Computed values

ordered Hf$_{0.5}$Ti$_{0.5}$O$_{2}$ in P2$_{1}$/m, #11, (010)-oriented surface, 5.5-Å-thick slab
functional: PBE
avg. NN distance r$_{NN}$: 1.869 Å
separation of the film's two opposite outermost atomic planes: 4.814 Å
minimum nearest-neighbour distance: 1.791 Å

NaNbSeS in P-6m2, (11-20) surface, 5.1 Å film
functional: LDA
avg. NN distance r$_{NN}$: 2.524 Å
separation of the film's two opposite outermost atomic planes: 3.962 Å
minimum nearest-neighbour distance: 2.340 Å